BaPd2P2 (I4/mmm)
functional: PBEsol
phonon-limited resistivity at 300 K along the best direction: 21.33 μΩ cm
ratio of the highest to the lowest resistivity by direction: 2.20
phonon-limited resistivity at 77 K by Ziman's formula: 6.89 μΩ cm
rise of the phonon-limited resistivity with temperature at 300 K: 0.349 % per K
Drude lifetime of the electrons at 300 K: 6.5 fs
plasma energy in PBEsol: 4.72 eV